Computed values

[DFT-PBEsol] α-Na2MoO4, ε_biax = -1% in the (001) plane: static dielectric constant ε0 = 6 [observed: unstrained Na2MoO4 (α, Fd-3m): static permittivity = 4.1 (ceramic, at 13.394 GHz, sintered at 660 °C)]
[DFT-PBEsol] anatase HfO2 (I4_1/amd): static dielectric constant ε0 = 13 [observed: HfO2 (phase not stated): static permittivity = 25 (bulk value)]
[DFT-PBEsol] ordered Sc0.5In0.5N (Fd-3m): static dielectric constant ε0 = 44
[DFT-PBEsol] perovskite KMgF3, ε_biax = +3% in the (001) plane: static dielectric constant ε0 = 8 [observed: unstrained KMgF3 (Pm-3m): static permittivity = 5.98]
[DFT-PBE] ZnTe, +3% uniaxial deformation along [110], cell otherwise fixed (remark: doubtful): static dielectric constant ε0 = 13 [observed: unstrained ZnTe (cubic, F-43m): static permittivity = 9.7 (298 K)]
[DFT-PBE] zinc blende AlP: static dielectric constant ε0 = 10 [observed: static permittivity = 9.8 (zincblende)]
[DFT-PBEsol] GaN, +2% uniaxial deformation along [0001], cell otherwise fixed: static dielectric constant ε0 = 11 [observed: unstrained GaN (P63mc): static permittivity = 9 (300 K)]
[DFT-PBE] B4PN3 (P-43m): static dielectric constant ε0 = 8